Calculated properties

* La2RhSn3 (space group Cm): DFT (r2SCAN) bandwidth of hyperbolic dispersion 0.00 eV, average imaginary part of the interband relative permittivity (800–2500 nm) 37
* wilkmanite (Ni3Se4) (space group C2/m): DFT (r2SCAN) bandwidth of hyperbolic dispersion 0.00 eV, average imaginary part of the interband relative permittivity (800–2500 nm) 36
* Ni12AlSb3 (space group P4/mmm): DFT (r2SCAN) bandwidth of hyperbolic dispersion 0.00 eV, average imaginary part of the interband relative permittivity (800–2500 nm) 48
* CaYSi4 (space group Immm): DFT (r2SCAN) bandwidth of hyperbolic dispersion 0.00 eV, average imaginary part of the interband relative permittivity (800–2500 nm) 47